[rev-vdW-DF2] rhombohedral Zr₄CrN₅ (R3̄m): density of states within about 0.2 eV of the Fermi level = 0.318 states/eV per atom, spin polarisation near the Fermi level = -17.39 %, largest spin moment on one atom = 2.219 μB